First-principles data

β-Ga₂O₃ (space group C2/m) doped with 1.6×10²¹ cm⁻³ V (4.17% substitution on the Ga sublattice), ordered neutral dopants, site CN = 6 (O neighbors), undoped-host lattice (r2SCAN), site sym. m, w/o SOC
functional: LAK on r²SCAN geometries
remark: not checked against measurements
mean energy of the second-lowest majority-spin V d level in the conduction band (above the valence band edge): 5.87 eV
bottom of the second-lowest majority-spin V d level in the conduction band (above the valence band edge): 5.37 eV
top of the second-lowest majority-spin V d level in the conduction band (above the valence band edge): 6.37 eV
filling of the second-lowest majority-spin V d level in the conduction band: 0.0 %
share on V of the second-lowest majority-spin V d level in the conduction band: 55 %

ZnO (P63mc) at a doping level of 2.6×10²¹ cm⁻³ (6.25% substitution of Zn by V), without spin-orbit coupling, periodic arrangement of neutral dopant atoms, undoped bulk r2SCAN cell dimensions
functional: LAK on r²SCAN geometries
remark: not checked against measurements
mean energy of the second-lowest majority-spin V d level in the conduction band (above the valence band edge): 3.86 eV
bottom of the second-lowest majority-spin V d level in the conduction band (above the valence band edge): 3.72 eV
top of the second-lowest majority-spin V d level in the conduction band (above the valence band edge): 4.21 eV
filling of the second-lowest majority-spin V d level in the conduction band: 0.0 %
share on V of the second-lowest majority-spin V d level in the conduction band: 71 %